DFT results

When a rhenium-on-aluminum substitution in alpha-Al2O3 (charge -1, spin 1/2, about C1 symmetry, nucleus: Al with 6 O at 1.81 to 2.00 Å, 3.28 Å from the atom with the most spin) is calculated with DD-PBE0 on HSE06 geometries (remark: the isotropic part lacks core polarization), the ²⁷Al isotropic hyperfine coupling constant is 9.33 MHz and the ²⁷Al anisotropic hyperfine constant b (A∥ = a + 2b) is 0.78 MHz.

When an iridium-on-aluminum substitution in wurtzite AlN in P6_3mc, No. 186 (charge -2, spin 1, about C3v symmetry, nucleus: Al with 4 N at 1.83 to 1.93 Å, 3.09 Å from the atom with the most spin, mean of 6 alike) is calculated with PBEsol on HSE06 geometries (remark: the isotropic part lacks core polarization), the ²⁷Al isotropic hyperfine coupling constant is -1.44 MHz and the ²⁷Al anisotropic hyperfine constant b (A∥ = a + 2b) is 0.63 MHz.

When an aluminum-on-hafnium substitution next to the hydrogen interstitial in ordered Hf0.5Zr0.5O2 in Pc, No. 7 (polar orthorhombic phase, Hf and Zr in alternate (001) planes, charge -1, spin 1/2, about C1 symmetry, nucleus: Al with 6 O at 1.88 to 2.04 Å, part of the defect, 3.96 Å from the atom with the most spin) is calculated with r²SCAN on HSE06 geometries (remark: this charge is never the stable one; the isotropic part lacks core polarization), the ²⁷Al isotropic hyperfine coupling constant is 0.24 MHz and the ²⁷Al anisotropic hyperfine constant b (A∥ = a + 2b) is 0.16 MHz.